DFT results

Task: estimate the HSE06 result for In7Te10 in R32.
Answer: calculated lowest direct bandgap 1.77 eV, crystal density 5.31 g/cc and formation energy with respect to competing phases -5 meV atom⁻¹

Task: estimate the HSE06 result for rhombohedral ordered Sn0.25Si0.75Te in R3m.
Answer: calculated band gap E_g 0.3 eV

Task: estimate the r2SCAN with the coupling to phonons result for orthorhombic Li3Cd2In3 in Immm.
Answer: Sommerfeld coefficient γ (r2SCAN, SOC-corrected where applicable) 8.73 mJ/(mol K²)

Q: What does r2SCAN give for DyPtSn in P-62m?
A: The formation energy per atom is -1.2 eV/atom.

Q: What does r2SCAN+rVV10 give for orthorhombic K2As2P in Fmmm?
A: The maximum directional lattice thermal conductivity at room temperature from the Boltzmann transport equation with r2SCAN is 0.95 W m⁻¹ K⁻¹.

Q: What does r2SCAN+rVV10 give for tetragonal InSn3Te4 in P4/mmm?
A: The shear modulus G is 25 GPa and the Young's modulus E is 63 GPa.

Q: What does r2SCAN give for monoclinic Sr2ZnAsN in P2_1/m?
A: The bulk elastic modulus is 56 GPa.

Q: What does r2SCAN give for tetragonal ScCuGa5 in P4/mmm?
A: The crystal density is 6.51 g/cc, the formation energy with respect to competing phases is 30 meV atom⁻¹, the atomization energy per atom is 3.46 eV/atom and the electronic DOS g(E_F) is 0.35 per eV per atom.

Task: estimate the r2SCAN result for Ti2GaC MAX phase in P6_3/mmc.
Answer: v_F (rms) 4.97 10⁵ m/s, plasma frequency along the a axis 4.55 eV, plasma frequency along the b axis 4.55 eV and intraband plasma frequency for c-axis polarisation 1.96 eV

Q: What does r2SCAN give for orthorhombic Lu3S4 in Cmmm?
A: The formation energy per atom is -2.3 eV/atom.

Q: What does HSE06 give for monoclinic Rb2Zn2O3 in C2/m?
A: The calculated band gap E_g is 3.1 eV.

Task: estimate the r2SCAN result for the (201) surface of CrSi in P213.
Answer: γ_surf 1.9 J/m²